First-principles data

r2SCAN+rVV10 predicts that the (21-32) surface of BaAl5 in P6/mmm has a surface formation energy of 0.93 J/m^2.
r2SCAN meta-GGA predicts that Li2Ni2N in P4/mmm has an equilibrium crystal shape (ECS) elongation of 1, a flatness of the Wulff polyhedron of 1.15, a largest {hkl} Wulff area fraction of 39 %, an area-averaged γ of the equilibrium crystal shape (ECS) of 1.13 J/m^2, a formation energy of a 5 nm nanoparticle of -0.172 eV/atom and a relative area of the {001} form in the equilibrium morphology of 28.3 %.
r2SCAN meta-GGA predicts that Al18Co8Mn9Mg in #12 has a bulk elastic modulus of 102 GPa.
r2SCAN meta-GGA gives Ga2Pt2Ba in #14 an average volume per atom of 22.9 Å³ per atom.